Simulation summary

Q: What does r2SCAN on HSE06 geometries give for Mn on Zr's site in monoclinic ZrO2 (space group P21/c) (charge +1, spin 2, about C1 symmetry)?
A: The net spin magnetization summed over all Mn sites is 2.85 electrons, the net spin magnetization summed over all O sites is 1.15 electrons and the net spin magnetization summed over all Zr sites is 0.00 electrons.